When Si3N4 (Fd-3m) is measured, the density is 4.03 g/cm³ (γ, spinel). When Si3N4 (hexagonal) is measured, the cohesive energy is 5.93 eV per atom (atomization energy from thermochemical data at 298 K). We ran r2SCAN on γ-Si3N4 (space group Fd-3m) and found that its density is 4.03 g/cm3, its formation energy with respect to competing phases is 167 meV atom⁻¹ and its cohesion energy is 5.84 eV atom⁻¹. When orthorhombic YLaO3 (space group No. 62) is calculated with r2SCAN, the density is 6.00 g/cm3, the formation energy with respect to competing phases is 16 meV atom⁻¹ and the cohesion energy is 7.07 eV atom⁻¹. When GaTi4Ge3Sb3Te (space group No. 115) is calculated with r2SCAN, the density is 7.06 g/cm3, the formation energy with respect to competing phases is 59 meV atom⁻¹, the cohesion energy is 4.06 eV atom⁻¹ and the electronic DOS g(EF) is 0.48 per eV per atom. We ran r2SCAN on RhLaGe3 (space group No. 223) and found that its density is 7.91 g/cm3, its formation energy with respect to competing phases is 111 meV atom⁻¹, its cohesion energy is 4.89 eV atom⁻¹ and its electronic DOS g(EF) is 0.36 per eV per atom. When BaPtBi (space group F-43m) is calculated with r2SCAN+rVV10, the density is 9.68 g/cm3, the formation energy with respect to competing phases is 306 meV atom⁻¹, the cohesion energy is 4.20 eV atom⁻¹ and the electronic DOS g(EF) is 1.71 per eV per atom. When ZnGe4As6O24 (space group No. 148) is calculated with r2SCAN+rVV10, the density is 4.65 g/cm3, the formation energy with respect to competing phases is 45 meV atom⁻¹ and the cohesion energy is 4.49 eV atom⁻¹. We ran r2SCAN+rVV10 on ordered Cs0.5Li0.5Sn (space group No. 227) and found that its density is 4.22 g/cm3, its formation energy with respect to competing phases is 37 meV atom⁻¹ and its cohesion energy is 2.70 eV atom⁻¹. We ran r2SCAN on BiOSe (space group No. 139) and found that its density is 8.14 g/cm3, its formation energy with respect to competing phases is 39 meV atom⁻¹ and its cohesion energy is 3.38 eV atom⁻¹.